We ran r2SCAN meta-GGA on Cu₂PbNP [P4/mmm] and found that its mean density of states in a window of roughly ±0.2 eV centred on EF is 0.620 states/eV per atom.

When Zr6NiTe2 [P-62m] (-2.4% biaxial strain in the (10-10) plane) is calculated with optB88-vdW, the mean density of states in a window of roughly ±0.2 eV centred on EF is 0.619 states/eV per atom.

We ran r2SCAN meta-GGA on AuAg3In [R3m] (+1.5% biaxial strain in the (0001) plane) and found that its mean density of states in a window of roughly ±0.2 eV centred on EF is 0.312 states/eV per atom and its average in-plane stress (tensile positive) is 1.473 GPa.

When Ta2WMoP4 [Pmm2] (+1% uniaxial strain along [100]) is calculated with WC, the mean density of states in a window of roughly ±0.2 eV centred on EF is 0.448 states/eV per atom.

When Ru₃Rh [P6̄m2] is calculated with WC, the mean density of states in a window of roughly ±0.2 eV centred on EF is 0.896 states/eV per atom and the Fermi-surface average of vF is 5.203 10⁵ m/s.

When C11b WSi₂ (-1.6% biaxial strain in the (001) plane) is calculated with DFT (PBE), the mean density of states in a window of roughly ±0.2 eV centred on EF is 0.098 states/eV per atom, the energy relative to the unstrained structure is 11.48 meV/atom and the average in-plane stress (tensile positive) is -8.594 GPa.

We ran r2SCAN meta-GGA on Cu₃Sn [P6₃/mmc] (+3% uniaxial strain along [1-100], other dimensions held) and found that its mean density of states in a window of roughly ±0.2 eV centred on EF is 0.276 states/eV per atom and its stress along the uniaxial loading direction (positive for tension) is 4.077 GPa.

When L21 Co₂ZnGe is calculated with DFT (PBE), the mean density of states in a window of roughly ±0.2 eV centred on EF is 0.691 states/eV per atom and the Fermi-surface average of vF is 2.470 10⁵ m/s.

We ran r2SCAN+D3(BJ) on HgS [P3₁21] and found that its mean density of states in a window of roughly ±0.2 eV centred on EF is 0.329 states/eV per atom.

When Heusler LiAg₂In is calculated with r2SCAN meta-GGA, the mean density of states in a window of roughly ±0.2 eV centred on EF is 0.268 states/eV per atom and the Fermi-surface average of vF is 12.95 10⁵ m/s.

When TaHfSe4 [P-6m2] is calculated with LAK, the mean density of states in a window of roughly ±0.2 eV centred on EF is 0.400 states/eV per atom.

We ran DFT-LDA on rock-salt CdTe [Fm3̄m] (-2.25% uniaxial strain along [110], other dimensions held) and found that its mean density of states in a window of roughly ±0.2 eV centred on EF is 0.460 states/eV per atom and its Fermi-surface average of vF is 5.834 10⁵ m/s.

When Ta₂IrAl [Pmmm] (on the lattice of Ta2CuAl) is calculated with DFT (PBEsol), the mean density of states in a window of roughly ±0.2 eV centred on EF is 0.615 states/eV per atom.

When ScHf₂Nb [Pmm2] (-3% biaxial strain in the (001) plane) is calculated with DFT (PBE), the mean density of states in a window of roughly ±0.2 eV centred on EF is 1.054 states/eV per atom, the Fermi-surface average of vF is 2.623 10⁵ m/s, the energy relative to the unstrained structure is 22.43 meV/atom and the average in-plane stress (tensile positive) is -5.663 GPa.

We ran DFT-LDA on a sheet of Ge₂S₂TeSe (-0.8% biaxial strain in its plane) and found that its mean density of states in a window of roughly ±0.2 eV centred on EF is 0.323 states/eV per atom, its energy relative to the unstrained structure is 1.895 meV/atom and its mean in-plane 2D stress (positive = tensile) is -0.883 N/m.

We ran r2SCAN meta-GGA on B8 AlP (+0.5% biaxial strain in the (0001) plane) and found that its mean density of states in a window of roughly ±0.2 eV centred on EF is 0.110 states/eV per atom, its energy relative to the unstrained structure is 0.595 meV/atom and its average in-plane stress (tensile positive) is 1.165 GPa.